DFT results

Compound, Symmetry, Case, Functional, Remark, Result
a-SiO₂ (4.1 OH/nm²), -, "bis(ethylcyclopentadienyl)ruthenium adsorbed on a full inhibitor layer of 1,3-diisopropylimidazol-2-ylidene (bound by IiPr + H* → C9H17N2*; 0.7 per nm²), 1.45 nm² cell", transition-state theory on r2SCAN+rVV10, not checked against measurements; one patch of a glass that a learned potential made; the slab has a lower form; with estimated vibrations, Arrhenius activation energy of molecular desorption (250 °C) 0.80 eV; log10 of the prefactor of molecular desorption in s⁻¹ (250 °C) 18.2; log10 of the rate constant of molecular desorption in s⁻¹ (150 °C) 8.6; log10 of the rate constant of molecular desorption in s⁻¹ (250 °C) 10.5; log10 of the rate constant of molecular desorption in s⁻¹ (350 °C) 11.7
O vacancy trapping two H in amorphous InGaZnO₄ prepared by cooling at 270 K/ps, -, mean over sites, hybrid DFT (HSE06), a learned potential made the glass; not checked against measurements, "reaction energy per H of filling the vacancy from H2 gas (negative if favourable) (charge 0 when empty and 0 when filled, Fermi level at the conduction band minimum) 0.16 eV; reaction energy per H of filling the vacancy from H2 gas (negative if favourable) (charge +2 when empty and 0 when filled, Fermi level at the conduction band minimum) 0.11 eV"
bare Ru(0001), -, "dicarbonyl(cyclopentadienyl)(ethyl)ruthenium adsorbed on a full inhibitor layer of acetic acid (bound by AcOH → C2H3O2* + ½ H2; 7.6 per nm²), 1.57 nm² cell", optB88-vdW//r2SCAN+rVV10, not checked against measurements, molecular adsorption energy (negative if bound) -0.60 eV
H interstitial in an amorphous In-Zn mixed oxide (In:Zn = 5:1 by moles of metal), -, "174-atom sample no. 5, Fermi level at the conduction band minimum, against ½H2", HISS, a learned potential made the glass; not checked against measurements, "formation energy at the most stable site (charge +1) -1.34 eV; formation energy at the most stable site (charge -1, counting only the hydride at -1) 0.47 eV"
"freestanding (101)-oriented HfO₂ thin film 8 cation layers thick, cut from the ferroelectric orthorhombic Pca2_1 phase", -, "polar axis c, with 2 × (F⁻ added on the positive face and O replaced by F on the negative face) per 36 Å² cell", PBEsol on r2SCAN+rVV10 geometries, not checked against measurements; it may have no barrier to the lower form; only metastable, vacuum level at the polarization's positive face minus that at its negative face 0.36 eV
polar orthorhombic (Pca21) HfO2 with Ca on 3.12% of the cation sites and compensating vacancies on 1.56% of the O sites, -, "(111) film at +2% biaxial strain, one quasi-random Hf31CaO63 cell, single domain, axis 1 the long one and 3 along the polarization as counted from fluorite", r2SCAN+rVV10, -, clamped-ion piezoelectric constant e33 0.57 C/m²; internal-strain part of the piezoelectric constant e33 -1.81 C/m²; clamped-ion elastic constant C33 427 GPa
a single W adatom on bare β-Si3N4(0001), -, unreacted with the surface, rev-vdW-DF2, "the same calculation in r2SCAN+rVV10 missed its lab check; the surface is metastable, as it has a lower form", binding energy against the free atom (positive if bound) 7.06 eV
Si(100)-(2×1) surface made up of H–Si–Si–OH dimers with all OH groups on one side of the row, -, "band of the O-H stretch of OH bonded to Hf and Si (one mode per cell) at the reacting site after the step O-H* + HfCl4 → O-HfCl3* + HCl, 1.2 nm² cell", r2SCAN+rVV10, the product may have lower forms, harmonic wavenumber 3684 cm-1; anharmonic wavenumber (Morse estimate) 3492 cm-1; harmonic wavenumber with D in place of H 2681 cm-1
elementary step CH₂C(O)CHCHCH* + * → CH₂C(O)CHCCH* + H* on Mo(110), -, -, rev-vdW-DF2, not checked against measurements, reaction energy (each species adsorbed separately) -0.45 eV
tantalum(III) nitride (TaN), P-6m2, "one C atom captured by the Ta monovacancy, C next to 1 N, host N displaced off the lattice sites", DFT (r2SCAN), -, Bader charge of C -0.60 e; Bader volume of C 7.7 Å³
"(Ga, Gd)-codoped w-AlN with Ga on 8.33% and Gd on 8.33% of cation sites", -, "stress-free, one quasi-random Al40Ga4Gd4N48 cell", hybrid DFT (HSE06), not checked against measurements, lattice constant a 3.173 Å; lattice constant c 5.062 Å
oxygen interstitial defect in amorphous In-Ga-Zn oxide of metal composition In:Ga:Zn = 1:1:4, -, "mean over 3 sites with 1 In + 2 Zn around the defect's anion, Fermi level at the conduction band minimum, against ½O2", hybrid DFT (HSE06), "a learned potential made the glass; not checked against measurements, and a related check on crystals missed", formation energy (charge -2) -1.02 eV
(100) surface of Si₀.₅Ge₀.₅ in the 2×1 reconstruction with one H at each end of every dimer, -, "etch step (*GeH)(*Si)2SiF + HF(g) → (*Si)2SiF2 + *GeH2 (HF breaking the Si-Ge dimer bond), at the Si that starts bonded to F at 1.62, Si at 2.35, Si at 2.36 and Ge at 2.46 Å, whose 2.46 Å bond breaks, 1.22 nm² cell", r2SCAN+rVV10, one random arrangement of the alloy, zero-point correction to the activation barrier (from the adsorbed state) -0.08 eV; zero-point correction to the transition-state energy (relative to the separated reactants) -0.01 eV; zero-point correction to the adsorption energy before reaction 0.07 eV; zero-point correction to the reaction energy (from the separated reactants to the product) 0.03 eV
gaseous Zn(iBu)⁺, -, "singlet, cation of: isobutylzinc", ωB97X-D3(BJ), -, zero-point energy 3.297 eV